At the r²SCAN+rVV10 level, cesium plutonyl chloride (C2/m, monoclinic) shows an elastic constant (C46) of -2.5 GPa.
At the DFT-r2SCAN level, ZrCu4In (F-43m, cubic) shows an elastic constant (C11) of 168 GPa, an elastic constant (C12) of 126 GPa and an elastic constant (C44) of 70.1 GPa.
According to DFT-r2SCAN, MgIr2O6 (P4_2/mnm, tetragonal) has an elastic constant (C11) of 273 GPa, an elastic constant (C12) of 205 GPa, an elastic constant (C13) of 164 GPa, an elastic constant (C33) of 452 GPa, an elastic constant (C44) of 109 GPa and an elastic constant (C66) of 207 GPa.
At the r²SCAN+U level, Ba3CoO5 (I4/mcm, tetragonal) shows an elastic constant (C11) of 112 GPa, an elastic constant (C12) of 48.2 GPa, an elastic constant (C13) of 63.8 GPa, an elastic constant (C33) of 129 GPa, an elastic constant (C44) of 50.2 GPa and an elastic constant (C66) of 37.7 GPa.
At the DFT-r2SCAN level, Nb2Pt3 (Immm) shows an elastic constant (C44) of 143 GPa, an elastic constant (C55) of 58.8 GPa and an elastic constant (C66) of 127 GPa.
According to DFT-r2SCAN, RbV5S8 (Cm) has an elastic constant (C46) of 10.8 GPa.
According to r²SCAN+rVV10, Ba2BiInSe5 (Cmc21) has an elastic constant (C44) of 18.0 GPa, an elastic constant (C55) of 34.4 GPa and an elastic constant (C66) of 22.9 GPa.
According to DFT-r2SCAN, Zr2Ru (P4/mmm, tetragonal) has an elastic constant (C11) of 282 GPa, an elastic constant (C12) of 77.9 GPa, an elastic constant (C13) of 87.5 GPa, an elastic constant (C33) of 206 GPa, an elastic constant (C44) of 65.9 GPa and an elastic constant (C66) of 51.1 GPa.
At the DFT-r2SCAN level, dihafnium sulfide (P6_3/mmc, hexagonal) shows an elastic constant (C11) of 213 GPa, an elastic constant (C12) of 91.5 GPa, an elastic constant (C13) of 92.3 GPa, an elastic constant (C33) of 289 GPa and an elastic constant (C44) of 105 GPa.
At the DFT-r2SCAN level, GeIrSe (P21/c) shows an elastic constant (C46) of -24.9 GPa.
At the DFT-r2SCAN level, ScAg8Zn2 (C2/m, monoclinic) shows an elastic constant (C44) of 47.4 GPa, an elastic constant (C55) of 16.4 GPa, an elastic constant (C66) of 54.4 GPa, an elastic constant (C15) of -12.5 GPa, an elastic constant (C25) of 5.4 GPa and an elastic constant (C35) of 5.8 GPa.
At the DFT-r2SCAN level, IrAgIn4 (I4/mcm) shows an elastic constant (C11) of 112 GPa, an elastic constant (C12) of 78.4 GPa, an elastic constant (C13) of 68.4 GPa, an elastic constant (C33) of 132 GPa, an elastic constant (C44) of 18.7 GPa and an elastic constant (C66) of 27.1 GPa.